compound & symmetry & method & remark & result \\
\hline
IrNiCuAl3 & P4mm & HSEsol & - & N(E) within ~0.2 eV of E$_{F}$ 0.134 states/eV per atom \\
hexagonal TiN & P$\bar{6}$2m & LDA & - & N(E) within ~0.2 eV of E$_{F}$ 0.879 states/eV per atom \\
Ba3Ca & P4/mmm & PBEsol & doubtful: the average over energy may be far from the value at the Fermi level itself, and can even change the other way & N(E) within ~0.2 eV of E$_{F}$ 1.461 states/eV per atom \\
rhombohedral LaLuC$_{2}$ & R$\bar{3}$m & PBEsol & - & N(E) within ~0.2 eV of E$_{F}$ 1.239 states/eV per atom; Hill shear modulus 29.55 GPa; Young's modulus (Voigt–Reuss–Hill average) 81.37 GPa; single-crystal elastic constant C11 170.2 GPa; single-crystal elastic constant C12 73.90 GPa; single-crystal elastic constant C13 84.06 GPa \\